1. gas-phase reaction Al(CH3)3 + cyclo[OSiH2OSiH2OSiH2OSiH2] → Al(OSiH2OSiH2OSiH2OSiH2CH3)(CH3)2, second reactant: a molecular model of a siloxane ring of four Si; surface modeled: silica: ωB97X-D3(BJ) (remark: the new group bends back onto the metal, which a surface may not allow) Al-C distance (broken bond, in the product) 4.17 Å, Al-C Mayer bond order (broken bond, in the product) 0.00, Al-O distance (new bond in the product) 1.75 Å, Al-O Mayer bond order (new bond in the product) 0.90, Si-C distance (new bond in the product) 1.85 Å, Si-C Mayer bond order (new bond in the product) 1.16
2. gaseous MoOClBr⁺, doublet, cation of: bromochlorooxomolybdenum: ωB97X-D3(BJ) harmonic wavenumber (mode 1 of 6 in ascending order) 86 cm-1, harmonic wavenumber (mode 2 of 6 in ascending order) 157 cm-1, harmonic wavenumber (mode 3 of 6 in ascending order) 238 cm-1, harmonic wavenumber (mode 4 of 6 in ascending order) 368 cm-1, harmonic wavenumber (mode 5 of 6 in ascending order) 506 cm-1, harmonic wavenumber (mode 6 of 6 in ascending order) 1162 cm-1
3. gas-phase dissociation BMe(NH2)2 → B(NH2)2 + CH3: ωB97M-V//ωB97X-D3(BJ) (remark: not checked against measurements) bond dissociation energy at 0 K 4.55 eV
4. Mg and Sn co-doped wurtzite AlN (12.5% and 12.5% of cation sites, respectively), unstressed, one Al36Mg6Sn6N48 SQS, uniform polarity inversion across the flat-layer hexagonal state: GGA-PBEsol (remark: the same calculation in r2SCAN+rVV10 missed its lab check; real films switch at far lower fields) intrinsic coercive field from the path's steepest slope (forward) 23.2 MV/cm, intrinsic coercive field from the path's steepest slope (backward) 22.6 MV/cm
5. a free-standing (111) film of 5 cation layers cut from polar orthorhombic (Pca21) Hf0.5Zr0.5O2, polar axis c, Hf and Zr in alternate planes, with 2 × (O replaced by NH) on each face per 45 Å² cell: r2SCAN on r2SCAN+rVV10 geometries (remark: not checked against measurements; includes the effect of the field from its faces' net charge) excess energy per surface area (mean of both faces, relative to the crystal and free NH3 and H2O at 0 K) 2.123 J/m², energy relative to the bulk monoclinic (P21/c) phase and free NH3 and H2O at 0 K 656.1 meV per cation, energy change from the bare film (per O replaced by NH, taking up NH3 and giving off H2O, negative if favorable) 1.005 eV
6. Cu (Fm-3m, #225), substitutional-interstitial Si-B pair (Si on the Cu site), supercell of 108 sites, d_pair = 1.97 Å, no host neighbors in common, CN(B–Cu) = 5: PBEsol on rescaled r2SCAN geometries (remark: not checked against measurements; the lone B has another site of nearly the same energy) binding energy (positive if they attract) -0.129 eV
7. α-Ga2O3 (R-3c, #167), Hf substituting for Ga, defects of charge +1 at 1×10²⁰ cm⁻³, 300 K, single-mode relaxation time approximation, no scattering by free electrons or holes: PBEsol (partly with r2SCAN force constants) + T-matrix and Boltzmann transport (remark: the same calculation in r2SCAN missed its lab check on dopants that give free carriers; the defect's scattering is probably a little low) phonon frequency (below which 50% of the heat is carried) 2.4 THz, phonon mean free path (below which 50% of the heat is carried) 52 nm
8. monolayer GeSe in the SnS structure, ε_biaxial = -4%, optimised from a polar initial guess: DFT-LDA (remark: not checked against measurements) 2D stress along the armchair axis (positive if tensile) -3.65 N/m, 2D stress along the zigzag axis (positive if tensile) -4.60 N/m
9. wurtzite AlN, W in an interstitial position: DD-RSH-CAM (remark: a lower state may be missing; a further charge may be stable; this method missed its lab check) lowest stable charge 0.00 e
10. (2×1)-reconstructed Si0.5Ge0.5(100) surface with each dimer atom terminated by one chlorine atom, etch step (*Ge)2(*GeCl)SiCl + HCl(g) → (*Ge)2SiCl2 + *GeHCl (HCl breaking the Si-Ge dimer bond), cleavage of the 2.46 Å bond of the Si initially coordinated by Cl at 2.04 Å and Ge at 2.38, 2.39 and 2.46 Å, cell area 1.22 nm²: HSE06-D3(BJ)//r2SCAN+rVV10 (remark: r2SCAN+rVV10 missed its lab check on barriers; one random arrangement of the alloy) activation barrier (from the adsorbed state) 1.78 eV, transition-state energy (relative to the separated reactants) 1.60 eV, reverse barrier 1.71 eV, overall barrier (largest rise from any state to a later one) 1.78 eV
11. amorphous In-Ga-Zn-O (In:Ga:Zn = 5:1:3), In atom (neighbours O at 2.03, 2.05, 2.14, 2.16 and 2.46 Å; nearest metal Zn at 2.90 Å; 4.42 Å from the defect) at an O vacancy (charge +1; the missing O was bonded to 2 In, 1 Ga and 1 Zn; nearest metals Ga at 1.8 Å, Zn at 2.0 Å, In at 2.5 Å, In at 3.0 Å and Ga at 3.5 Å): r²SCAN (remark: a learned potential made the glass; this form is never the stable one in HSE06) net s spin on the atom (in its PAW sphere) -0.001 electrons, net p spin on the atom (in its PAW sphere) -0.001 electrons, net d spin on the atom (in its PAW sphere) 0.000 electrons
12. amorphous In-Zn oxide (In:Zn = 1:3), Zn atom (bonded to 4 O; 3.99 Å from the defect) at an O vacancy holding two H (charge 0; as two H on metals; the missing O was bonded to 3 In and 1 Zn; nearest metals In at 2.1 Å, Zn at 2.1 Å, In at 2.2 Å, In at 2.6 Å and Zn at 2.9 Å): r²SCAN (remark: not checked against measurements; a learned potential made the glass; with the core hole its sign may differ) initial-state Zn 1s binding-energy shift (relative to its element's mean in the defect-free film) 0.06 eV, initial-state Zn 1s binding-energy shift (relative to the same atom without the defect) -0.03 eV
13. amorphous Al2O3 with 7.2 OH/nm², MoO2Cl2 adsorbed on a full inhibitor layer of butanoic acid (bound by nPrCOOH + OH* → C4H7O2* + H2O; 4.5 per nm²), 1.11 nm² supercell: r2SCAN+rVV10 (remark: not checked against measurements; one patch of a glass that a learned potential made; the slab has a lower form) molecular adsorption energy (negative if bound) -0.48 eV
14. InGaZnO4 quenched into the amorphous state at 3 K ps⁻¹, O atom (bonded to 1 In, 1 Ga and 2 Zn at 1.83 to 2.13 Å), defect-free quenched configuration #5: r2SCAN with semicore states (remark: such values missed their lab check; a learned potential made the glass; the sign means little, as η is near 1) quadrupole coupling C_Q of ¹⁷O 2.46 MHz
15. bare TiN(100), C atom (in C4F5; bonded to 2 C and F) of reacted hexafluorobutadiene (split into C4F5 (on Ti) and F (on Ti)), coverage 0.86 per nm²: PBEsol ΔSCF on r2SCAN+rVV10 geometries (remark: not checked against measurements; other products may be lower) core-level C 1s binding-energy shift (relative to C bonded to 2 C and F in gaseous C4F6, after adding the adsorbate-free surface's work function) -3.97 eV
16. zirconium nitride ZrN (Fm-3m, #225), hydrogen trapped by the nitrogen vacancy, H coordinated by 6 Zr: r²SCAN vibrational energy ħω of H in the fixed host (lowest of three modes) 98 meV, vibrational energy ħω of H in the fixed host (middle of three modes) 98 meV, vibrational energy ħω of H in the fixed host (highest of three modes) 98 meV
17. gas-phase dissociative ionization e⁻ + iPrOH → (CH3)2COH + H⁺ + 2 e⁻, parent molecule: isopropanol: r2SCAN-D4//ωB97X-D3(BJ) thermochemical threshold energy at 0 K 17.30 eV
18. the gas-phase dissociative ionization e⁻ + BCl(OH) → B(OH)⁺ + Cl + 2 e⁻: PBE0-D3(BJ)//ωB97X-D3(BJ) (remark: not checked against measurements) thermochemical threshold energy at 0 K 12.89 eV
19. Ru(CO)5 adsorbed on Ru/Si-terminated CsCl-type RuSi(110): detailed balance with unit sticking on rev-vdW-DF2 (remark: this method missed its lab check on binding energies) log10 of the desorption rate constant in s⁻¹ (200 °C) -2.9, log10 of the desorption rate constant in s⁻¹ (300 °C) 0.8, log10 of the desorption rate constant in s⁻¹ (400 °C) 3.3
20. missing O atom near the interface of amorphous HfO2 with amorphous InGaZnO4, with the Fermi level at the a-InGaZnO4 VBM and O2 molecules as reference state, 0.7 Å into a-InGaZnO4 from interface 1, bonds to 1 hafnium, 1 indium and 1 zinc: r²SCAN (remark: one site in one model; not checked against measurements) formation energy (charge 0) 4.15 eV
21. gaseous Mo(CO)3(PH3)⁺, doublet, cation of: tricarbonyl(phosphine)molybdenum: ωB97X-D3(BJ) zero-point energy 1.430 eV
22. gas-phase reaction W(OEt)6 → WH(OEt)5 + MeCHO: transition-state theory on ωB97M-V//PBE0-D3(BJ) (remark: not checked against measurements) log10 of the high-pressure rate constant in s⁻¹ (200 °C) -12.1, log10 of the high-pressure rate constant in s⁻¹ (300 °C) -7.7, log10 of the high-pressure rate constant in s⁻¹ (400 °C) -4.6
23. ferroelectric orthorhombic HfO2, C substituting for O, charge +3, spin 1/2, on the O site with 4 Hf at a mean 2.18 Å, about C1 symmetry, nucleus: Hf with 6 O at 2.02 to 2.32 Å and 1 C at 2.25 Å, 2.25 Å from the atom with the most spin: PBEsol on HSE06 geometries (remark: the electron may be partly the host's own) net spin on the atom (in its Voronoi cell) 0.075 electrons
24. gas-phase reaction Si(CH3)2(N(CH3)2)2 + SiF(OSiH3)3 → SiF(CH3)2(N(CH3)2) + Si(OSiH3)3(N(CH3)2), second reactant: a molecular model of a fluoride; surface modeled: silica: ωB97M-V//ωB97X-D3(BJ) (remark: not checked against measurements) reaction enthalpy at 298 K -17.0 kJ/mol, Gibbs energy of reaction at 100 °C and 1 bar -22.1 kJ/mol, Gibbs energy of reaction at 200 °C and 1 bar -23.5 kJ/mol, Gibbs energy of reaction at 300 °C and 1 bar -24.9 kJ/mol, Gibbs energy of reaction at 400 °C and 1 bar -26.3 kJ/mol
25. amorphous SiO2 with 4.1 OH/nm², reaction O-H* + PH3 → O-PH2* + H2, 1.45 nm² supercell: r2SCAN+rVV10 (remark: one patch of a glass that a learned potential made; the slab has a lower form) H-H distance at the transition state (a bond that the reaction forms) 1.12 Å, P-O distance at the transition state (a bond that the reaction forms) 1.93 Å, O-H distance at the transition state (a bond that the reaction breaks) 1.14 Å, P-H distance at the transition state (a bond that the reaction breaks) 1.73 Å, lower bound on the transition state's imaginary frequency 1393 cm-1
26. pseudomorphic lead on molybdenum (100), 3-ML overlayer: r2SCAN+rVV10 (remark: the slab's magnetism may be an artefact) work function 3.94 eV, shortest distance from the first layer to substrate Mo 3.03 Å, Bader charge per atom of the first layer -0.15 e, magnitude of the top layer's Hirshfeld spin moment per atom 0.00 μB
27. monoclinic (P21/c) Hf0.5Zr0.5O2 with Sc on 6.25% of the cation sites and compensating vacancies on 1.56% of the O sites, clamped to the polar phase's (111) plane at +3% biaxial strain, in its own lowest orientation, one quasi-random Hf15Zr15Sc2O63 cell: GGA-PBEsol (remark: not checked against measurements) shortest edge of the pseudocubic cell 4.972 Å, middle edge of the pseudocubic cell 5.140 Å, longest edge of the pseudocubic cell 5.328 Å
28. aqueous oxidation of the Si-H bond of Si(OSiH3)(SiH3)(OH)-H (a cluster model of silicon with oxygen) by peracetic acid, multistep oxidation in 1 M etchant with 3 extra explicit solvent waters: ωB97M-V/SMD//B3LYP-D4 (remark: this method missed its lab check) electronic energy of the reactant complex relative to the separated reactants -40.3 kJ/mol, electronic energy of the first transition state relative to the separated reactants (Si-O forms and 2 H transfers) 6.1 kJ/mol, electronic energy of the intermediate relative to the separated reactants (adduct) -5.4 kJ/mol, electronic energy of the second transition state relative to the separated reactants (H-O forms, Si-H breaks, O-O breaks and H transfer) 33.7 kJ/mol, electronic energy of the product complex relative to the separated reactants -505.0 kJ/mol
29. oxygen-deficient Sc-doped rutile TiO2 (2 Ti-site Sc and 1 O vacancy in 8 f.u.), lowest-energy configuration found, (110) film coherently strained to SnO2, space group Cm, ideal rutile axes with a ≤ b, single domain at 0 K and constant strain: GGA-PBEsol (remark: the same calculation in r2SCAN+rVV10 missed its lab check; for one orientation of the dopants; the cell is polar, so this may be a frozen ferroelectric's response; undoped rutile TiO2 comes out much too soft) lowest principal static permittivity 29.9, middle principal static permittivity 59.8, highest principal static permittivity 84.8
30. P substituting for Al at the Σ3 (111)[1-10] symmetric tilt grain boundary in RhAl with the CsCl structure, solute coverage of one atom per 0.61 nm²: RPBE (remark: not checked against measurements) segregation energy from a substitutional site in bulk RhAl (negative if bound) (most stable site) -1.30 eV
31. wurtzite CoO(0001) with 5.7 bridging OH per nm² (a model of cobalt's native oxide), tricarbonyl(trimethylenemethane)ruthenium adsorbed, 1.40 nm² cell, gas at 10 Pa: transition-state theory on optB88-vdW//r2SCAN+rVV10 (remark: not checked against measurements; this method nearly closes the oxide's gap) log10 of the equilibrium fractional coverage by the intact molecule, ignoring reactions (250 °C) -7.6
32. N-doped amorphous In-Ga-O (one N_O, In:Ga = 2:1), at an O position whose bonds measured 1.87 and 1.89 Å to Ga and 2.41 and 2.47 Å to In before the defect was created: r²SCAN (remark: a learned potential made the glass; not checked against measurements, and a related check on crystals missed; the RPA puts such levels lower in energy; one site in one model) transition level below conduction band (+1/-1) 1.15 eV